rhombohedral CdHfNAs in R-3m | PBEsol+SOC | density of electronic states g(E) within roughly 0.2 eV on either side of the Fermi level 0.390 states/eV per atom
orthorhombic Li2SiSSe2 in Imm2 | PET-OMat-S (machine-learned potential) | volume 22 Å³ per atom
hexagonal V2W3C5 in P-6m2 | PBEsol | min. optical phonon freq. at Γ (imag. as negative) 79.26 1/cm | e-ph resistivity at 300 K (I ∥ ab) 30.83 μΩ-cm | e-ph resistivity at 300 K (I ∥ c) 155.0 μΩ-cm | λ 0.551 | electronic mean free path at T = 300 K 3.414 nm
cubic Fe3V in Pm-3m, uniaxial [111] strain of +0.5% | PBEsol (remark: doubtful; without LO-TO splitting) | highest phonon wavenumber at q = 0 (without LO–TO splitting) 331 1/cm
tetragonal Al5ScN6 in P-4m2, biaxially strained by +0.8% in the (110) plane | MS1 | energy difference ΔE with respect to the unstrained lattice 0.957 meV atom⁻¹ | average in-plane stress (tensile positive) 1.942 GPa
orthorhombic Mg4Te3Se in Pmm2 | r2SCAN | formation energy per atom -1.1 eV atom⁻¹
trigonal ZnCsSbBr6 in P312 | r2SCAN+D3(BJ) | ω_max(Γ) of the simulation cell 191.8 1/cm
orthorhombic ScLuS2F2 in Imma | optB88-vdW (remark: doubtful: it includes the strain energy of another functional's geometry) | mixing enthalpy with respect to P4/nmm ScSF and P4/nmm LuSF 11.34 meV atom⁻¹